{"compound": "thorium nickel germanide (Th₄NiGe₈)", "space_group": "No. 25", "system": "(110) facet, no spin", "method": "r2SCAN", "surface energy [J/m²]": 1.14}
{"compound": "neodymium ruthenium silicide (NdRuSi₃)", "space_group": "No. 107", "method": "r2SCAN+rVV10", "energy of formation [eV per atom]": -0.72}
{"compound": "Co2N", "space_group": "Pnnm", "system": "(111) surface", "method": "r2SCAN", "surface energy [J/m²]": 1.26}
{"compound": "Tl₂RbGeS₃", "space_group": "No. 12", "system": "(111̄) facet", "method": "r2SCAN+rVV10", "surface energy [J/m²]": 0.23}
{"compound": "Pb2MoO5", "space_group": "C2/m", "method": "r2SCAN", "net moment [μB per atom]": 0.00}
{"compound": "MgZr4Co2In4", "space_group": "P2/m", "method": "r2SCAN", "volume [Å³ per atom]": 20.3}
{"compound": "Sr3AlO4F", "space_group": "I4/mcm", "method": "diffusion Monte Carlo on cohesion (with LDA's fixed nodes, against r2SCAN)", "correction by diffusion Monte Carlo to the cohesive energy [eV per atom]": -0.07}
{"compound": "strontium gallium nitride (Sr₃Ga₃N₅)", "space_group": "No. 2", "method": "r2SCAN", "net moment [μB per atom]": 0.00}